Task: estimate the r2SCAN+rVV10 result for ordered Hf₀.₅Zr₁.₅N (Amm2).
Answer: volume 15.8 Å³/atom

Task: estimate the DFT (LDA) result for Hf2Nb2VN5 (P3m1) (remark: doubtful: it includes the strain energy of another functional's geometry).
Answer: formation energy -1.82 eV/atom

Q: What does DFT-r2SCAN give for Ag₂NiSn (P4/mmm)?
A: The volume is 16.6 Å³/atom.

Q: What does DFT-r2SCAN give for CaNiSn (P4/nmm) (on the lattice of CaNiGe) (remark: without LO-TO splitting)?
A: The highest zone-center phonon is 257 cm-1.

Q: What does DFT-PBEsol give for ordered In₀.₅Al₂.₅N₂As (R3)?
A: The elastic constant C13 is 52.06 GPa, the elastic constant C33 is 167.8 GPa, the elastic constant C44 is 25.74 GPa, the Poisson's ratio (Hill average) is 0.318, the longitudinal speed of sound in a polycrystal is 6.326 km/s and the transverse speed of sound in a polycrystal is 3.266 km/s.

Task: estimate the DFT-r2SCAN result for Ga2Al2AsSb3 (P3m1) (+2% biaxial strain in the (11-20) plane, other dimensions held).
Answer: mean distance to the nearest neighbour 2.617 Å, shortest distance from Al to its first shell of neighbours 2.662 Å and longest distance from Al to its first shell of neighbours 2.725 Å

Task: estimate the DFT (LDA) result for ordered In₀.₂₅Ga₀.₂₅Al₀.₅P₀.₇₅As₀.₂₅ (Cm).
Answer: calculated smallest direct gap 1.558 eV

Q: What does DFT-r2SCAN give for LuAgO (P4/nmm)?
A: The volume is 17.4 Å³/atom.

Task: estimate the SCAN result for ordered Ge₀.₂₅Si₀.₇₅ (P6̄m2).
Answer: calculated band gap 0.58 eV

Task: estimate the PET-OMat-S (machine-learned potential) result for Hf₂PbSiO₈ (Cmm2).
Answer: lowest optical phonon at the zone centre (negative if imaginary) 68.28 cm⁻¹, mean lattice thermal conductivity at 300 K 5.182 W/(m K) and mean lattice thermal conductivity at 300 K with a single isotope of each element 5.192 W/(m K)

Task: estimate the MACE-MPA-0 (machine-learned potential) result for Ti₂Ni₃ (C2/m).
Answer: bulk modulus 141 GPa

Task: estimate the r2SCAN+rVV10 result for orthorhombic LaTaO₄ (remark: doubtful: it includes the strain energy of another functional's geometry).
Answer: formation energy -3.56 eV/atom

Task: estimate the DFT-HSE06 result for Mg3In (P63/mmc).
Answer: calculated band gap 0.00 eV
As measured, Mg3In (AuCu3 type, Pm-3m) has a band gap of 0 eV (a metal, no gap).

Q: What does DFT-r2SCAN give for Cd5S4Te (R3m)?
A: The volume is 27.2 Å³/atom.

Q: What does DFT-PBEsol give for CdTa₃B₈ (P6/mmm)?
A: The density of states within about 0.4 eV of the Fermi level is 0.265 states/eV per atom.

Task: estimate the DFT-PBEsol result for Sc₂HfTe₄ (Cmmm).
Answer: formation energy -1.07 eV/atom

Task: estimate the DFT-PBEsol result for Sr3PbSe4 (P4/mmm) (+0.5% biaxial strain in the (001) plane).
Answer: calculated smallest direct gap 1.218 eV

Task: estimate the DFT-HSE06 result for Y₂GeS (R3̄m).
Answer: lowest optical phonon at the zone centre (negative if imaginary) 130.2 cm⁻¹

Q: What does DFT-HSE06 give for titanite-type CaGe2O5 (C2/c)?
A: The calculated band gap is 4.63 eV.

Task: estimate the DFT (LDA) result for Cs3KI4 (Cmmm).
Answer: bulk modulus 19 GPa

Task: estimate the DFT-PBEsol result for Ti₂CrN (R3̄m).
Answer: magnetic moment 0.25 μB/atom

Task: estimate the DFT-PBEsol result for VPt (Pm3̄m).
Answer: formation energy -0.20 eV/atom

Q: What does DFT-PBEsol give for Sc₃TiZn₄ (P4/mmm)?
A: The elastic constant C33 is 122.6 GPa, the elastic constant C44 is 80.17 GPa, the Poisson's ratio (Hill average) is 0.279, the longitudinal speed of sound in a polycrystal is 5.380 km/s, the transverse speed of sound in a polycrystal is 2.977 km/s and the elastic Debye temperature is 382.8 K.

Q: What does HSE06+BSE give for zinc blende BN (+0.5% biaxial strain parallel to (111))?
A: The refractive index at 589 nm with excitons is 2.253.
As measured, unstrained BN (zincblende, F-43m) has a refractive index of 2.1 (300 K).